When the second transition state in the aqueous cleavage of the Ti-O bond of Ti(OH)3-OTi(OH)3 (a cluster model of TiO2) by HF2⁻ (4 further explicit waters, etchant at 1 mol/L, a path on which the metal first binds the new group; at this point: Ti-F forms) is calculated with ωB97M-V/SMD//B3LYP-D4, the Ti-O Wiberg bond order (bond to the leaving group) is 0.70, the intrinsic atomic orbital charge on the central Ti is 1.41 e, the intrinsic atomic orbital charge on the leaving O is -0.72 e and the Ti-F Wiberg bond order (forming bond) is 0.07.